{"compound": "Zr2Ta3Ir", "space_group": "P63/mmc, #194", "method": "GGA-PBEsol", "formation energy [eV/atom]": -0.37}
{"compound": "Ti2RhNiSb2", "space_group": "R3m", "method": "PET-OMat-S (machine-learned potential)", "formation energy [eV/atom]": -0.66}